| crystal | space group | theory | result |
|---|---|---|---|
| monoclinic NaGd2OsO6 | P21/c | r²SCAN | E_form -2.6 eV atom⁻¹ |
| La6IrSe3S2 | C2/m | r2SCAN+rVV10 | number of electrons in occupied 5d states per La atom 2.1; DOS-weighted average of E − E_F over occupied La 5d states -3.11 eV; number of electrons in occupied 4f states per La atom 0.2; DOS-weighted average of E − E_F over occupied La 4f states -2.54 eV; number of electrons in occupied 5d states per Ir atom 8.0; DOS-weighted average of E − E_F over occupied Ir 5d states -2.66 eV |
| monoclinic Sr2Zn3F10 | C2/m | r²SCAN | average net Bader charge per Sr atom 1.76 e; average net Bader charge per Zn atom 1.51 e; average net Bader charge per F atom -0.80 e |
| cubic La6FeSn2 | Fm-3m | r²SCAN | Im ε_inter at ħω = 0.5 eV 46; Im ε_inter at ħω = 0.75 eV 48; Im ε_inter at ħω = 1 eV 30; Im ε_inter at ħω = 1.25 eV 29; Im ε_inter at ħω = 1.5 eV 20; Im ε_inter at ħω = 2 eV 17 |